First-principles data

Mg14CuSn (space group P-6m2, #187) by r2SCAN meta-GGA => reflectivity at 450 nm 86 %, reflectivity at 550 nm 87 %, reflectivity at 633 nm 87 %, reflectivity at 650 nm 87 %
Ba2MnInS5 (space group Cmc21) by r2SCAN+rVV10 => c-axis electron effective mass 1.5 m0, conduction-band effective mass along a 2.5 m0, me*[010] 5.4 m0
PdTe2Se4 (space group Cmmm) by r2SCAN+rVV10 => perceptual lightness L* 89, redness (a*) 1, b* 2, chroma C* 3
M2-phase VO2 by r2SCAN+U => single-crystal elastic constant C11 309 GPa, single-crystal elastic constant C12 155 GPa, single-crystal elastic constant C13 187 GPa, single-crystal elastic constant C22 391 GPa, single-crystal elastic constant C23 159 GPa, single-crystal elastic constant C33 303 GPa
Ba2BiV3O11 (space group P21/c) by r2SCAN meta-GGA => per-atom electron population of the occupied V(3d) states 3.0, occupied V 3d band center relative to the valence band maximum -3.10 eV, per-atom electron population of the occupied O(2p) states 4.9, occupied O 2p band center relative to the valence band maximum -2.12 eV
La2NiSi (space group R3m, #160) by r2SCAN meta-GGA => ε2^inter(3 eV) 10, ε2^inter(5 eV) 6.6
Co2Rh5Ir2 (space group C2/m) by r2SCAN meta-GGA => first-neighbor distance r(Co–Co) 2.55 angstrom, first-neighbor distance r(Ir–Ir) 2.59 angstrom, Co–Rh nearest-neighbor distance 2.60 angstrom, first-neighbor distance r(Rh–Rh) 2.64 angstrom, Rh–Ir nearest-neighbor distance 2.66 angstrom
MgNi6In5 (space group Immm, #71) by r2SCAN meta-GGA => electric field gradient Vzz at Mg -0.05 ×10²¹ V/m², EFG asymmetry parameter η at the Mg site 0.25, modulus of the magnesium nuclear quadrupole coupling e²Qq/h 0.244 MHz, highest NQR transition frequency for Mg 0.072 MHz
Eu2Cu(SO4)2(TeO3)2 (space group P-1, #2) by r2SCAN+U => per-atom electron population of the occupied O(2p) states 4.9, occupied O 2p band center relative to the valence band maximum -2.95 eV
SrIn2 (space group Imma) by r2SCAN meta-GGA => unscreened free-carrier plasma energy ħω_p 2.93 eV, minimum Drude plasma frequency over polarization directions 2.37 eV, energy of the lowest plasmon mode 10.94 eV, solar-weighted absorptance of an optically thick sample 41 %, T_vis of a 10 nm film 14 %, hyperbolic window width 0.00 eV
ZnSbF5 (space group P2_1/c, #14) by r2SCAN meta-GGA => mean atomic volume 14 Å³ per atom
Cs2Zn3PuF12 (space group R-3m, #166) by r2SCAN shifted to the HSE06 gap => photon energy at which the direct absorption coefficient reaches 1 μm⁻¹ 4.19 eV, theoretical onset–gap separation (E_onset − E_gap) 1.22 eV, photon energy at which the direct absorption coefficient reaches 10 μm⁻¹ 5.80 eV, direct absorption coefficient at 589 nm 0.00 per μm, ideal solar conversion efficiency of a 0.5 micron thick PV cell without phonon-assisted absorption 0.4 %